Q: What does EV93 give for a (110) slab of Fe$_{5}$Pt$_{2}$PdNi$_{2}$ [P4/mmm] (7.4 Å thick layer)?
A: The net moment is 1.72 μB per atom.

Task: estimate the PBEsol result for Ru$_{2}$CuCo$_{2}$ [Cm].
Answer: net moment 0.40 μB per atom

Task: estimate the r2SCAN result for DyCd [Pm$\bar{3}$m].
Answer: net moment 2.40 μB per atom

Task: estimate the r2SCAN result for a (110) film of VO2 (about 13 Å thick, with Se for the outermost O).
Answer: net moment 0.38 μB per atom

Task: estimate the r2SCAN result for the (110) surface of DyVO4 [I41/amd] (5.0 Å film).
Answer: net moment 0.83 μB per atom

Task: estimate the TM result for DyCuAl [P-62m].
Answer: net moment 1.66 μB per atom
Measurements on it find a saturation moment per atom of 2.89 μB (Fe2P type, printed per rare-earth atom).

Task: estimate the PBEsol result for Hf$_{2}$Ir$_{2}$CoNiAl$_{2}$ [P$\bar{4}$m2].
Answer: net moment 0.14 μB per atom

Task: estimate the r2SCAN result for a (001) slab of Cr$_{2}$TeO$_{6}$ [P4$_{2}$/mnm] (13.7 Å thick layer).
Answer: net moment 0.52 μB per atom

Task: estimate the PBEsol result for the (10-11) surface of Fe2Ir3 [R-3m] (9.2 Å film).
Answer: net moment 1.00 μB per atom

Q: What does PBEsol give for the (0001) surface of Fe6Ga [R-3m] (5.7 Å film)?
A: The net moment is 2.05 μB per atom.

Q: What does r2SCAN give for a (11$\bar{2}$0) slab of LaCo$_{2}$ [P6/mmm] (3.9 Å thick layer)?
A: The net moment is 0.90 μB per atom.

Task: estimate the PBEsol result for a (0001) slab of hexagonal UPt$_{3}$ (7.4 Å thick layer).
Answer: net moment 0.38 μB per atom

Q: What does HSE06 give for a thin (11$\bar{2}$0)-oriented layer of NbPtCu (~9 Å thick, outermost Cu replaced by Mn)?
A: The net moment is 0.49 μB per atom.

Q: What does HSE06 give for a (10$\bar{1}$0) slab of Ag$_{2}$PbMnCl$_{6}$ [R$\bar{3}$] (7.7 Å thick layer)?
A: The net moment is 0.50 μB per atom.

Q: What does HSE06 give for CsCo$_{2}$S$_{2}$ [I4/mmm]?
A: The net moment is 1.00 μB per atom.

Task: estimate the PBEsol result for a (10$\bar{1}$0) slab of CoAg [P$\bar{3}$m1] (4.7 Å thick layer) (remark: doubtful: this method may have relaxed the cell to another structure than the given one).
Answer: net moment 0.87 μB per atom

Task: estimate the r2SCAN+rVV10 result for a (11$\bar{2}$0) slab of RuCo$_{2}$Ag [P3m1] (7.9 Å thick layer).
Answer: net moment 1.23 μB per atom

Task: estimate the r2SCAN result for a (010) slab of Fe$_{5}$Ni$_{6}$Cu [Cmmm] (15.8 Å thick layer).
Answer: net moment 1.59 μB per atom

Task: estimate the HSE06 result for a (11$\bar{2}$0) slab of Mn$_{4}$ZnGaC$_{2}$ [P$\bar{6}$m2] (4.3 Å thick layer).
Answer: net moment 1.57 μB per atom

Q: What does vdW-DF-cx give for a (100) slab of IrRhCo$_{2}$ [I$\bar{4}$m2] (5.4 Å thick layer)?
A: The net moment is 1.03 μB per atom.

Task: estimate the HSE06 result for a (010) slab of CrPt$_{5}$ [Cmmm] (17.5 Å thick layer).
Answer: net moment 0.66 μB per atom

Task: estimate the LDA result for Co$_{3}$Ni$_{3}$GeSi$_{5}$ [Pmm2].
Answer: net moment 0.08 μB per atom

Task: estimate the HISS result for a (100) slab of Mn$_{3}$Ga$_{2}$Al$_{2}$ [C2/m] (4.0 Å thick layer).
Answer: net moment 1.83 μB per atom

Q: What does r2SCAN give for Mg$_{2}$LaPrPt$_{2}$In$_{6}$ [Pmm2]?
A: The net moment is 0.21 μB per atom.